DFT results

[r2SCAN meta-GGA] ScFe4P2 in P42/mnm: F_vib including zero-point energy at 50 K = 42 meV per atom, F_vib including zero-point energy at 100 K = 40 meV per atom, F_vib including zero-point energy at 200 K = 27 meV per atom, F_vib including zero-point energy at 298 K = 4 meV per atom, F_vib including zero-point energy at 600 K = -107 meV per atom, F_vib including zero-point energy at 1000 K = -313 meV per atom
[r2SCAN+rVV10] As2SeS2 in P21/c: F_vib including zero-point energy at 50 K = 33 meV per atom, F_vib including zero-point energy at 100 K = 29 meV per atom, F_vib including zero-point energy at 200 K = 8 meV per atom, F_vib including zero-point energy at 298 K = -23 meV per atom, F_vib including zero-point energy at 600 K = -159 meV per atom, F_vib including zero-point energy at 1000 K = -399 meV per atom
[r2SCAN meta-GGA] hP12-WB2: F_vib including zero-point energy at 50 K = 89 meV per atom, F_vib including zero-point energy at 100 K = 88 meV per atom, F_vib including zero-point energy at 200 K = 82 meV per atom, F_vib including zero-point energy at 298 K = 70 meV per atom, F_vib including zero-point energy at 600 K = 2 meV per atom, F_vib including zero-point energy at 1000 K = -140 meV per atom
[r2SCAN+rVV10] RbFeS2 in C2/c: F_vib including zero-point energy at 50 K = 34 meV per atom, F_vib including zero-point energy at 100 K = 29 meV per atom, F_vib including zero-point energy at 200 K = 8 meV per atom, F_vib including zero-point energy at 298 K = -24 meV per atom, F_vib including zero-point energy at 600 K = -162 meV per atom, F_vib including zero-point energy at 1000 K = -404 meV per atom
[r2SCAN meta-GGA] ErS2 in P21/c: F_vib including zero-point energy at 50 K = 36 meV per atom, F_vib including zero-point energy at 100 K = 33 meV per atom, F_vib including zero-point energy at 200 K = 16 meV per atom, F_vib including zero-point energy at 298 K = -11 meV per atom, F_vib including zero-point energy at 600 K = -136 meV per atom, F_vib including zero-point energy at 1000 K = -360 meV per atom
[r2SCAN meta-GGA] LiTbSe2 in R-3m: F_vib including zero-point energy at 50 K = 25 meV per atom, F_vib including zero-point energy at 100 K = 20 meV per atom, F_vib including zero-point energy at 200 K = -2 meV per atom, F_vib including zero-point energy at 298 K = -36 meV per atom, F_vib including zero-point energy at 600 K = -184 meV per atom, F_vib including zero-point energy at 1000 K = -440 meV per atom
[r2SCAN meta-GGA] Na3NbO4 in C2/m: F_vib including zero-point energy at 50 K = 60 meV per atom, F_vib including zero-point energy at 100 K = 58 meV per atom, F_vib including zero-point energy at 200 K = 49 meV per atom, F_vib including zero-point energy at 298 K = 32 meV per atom, F_vib including zero-point energy at 600 K = -59 meV per atom, F_vib including zero-point energy at 1000 K = -236 meV per atom
[r2SCAN+U] AlCrSnO6 in P42nm: F_vib including zero-point energy at 50 K = 77 meV per atom, F_vib including zero-point energy at 100 K = 77 meV per atom, F_vib including zero-point energy at 200 K = 71 meV per atom, F_vib including zero-point energy at 298 K = 59 meV per atom, F_vib including zero-point energy at 600 K = -12 meV per atom, F_vib including zero-point energy at 1000 K = -160 meV per atom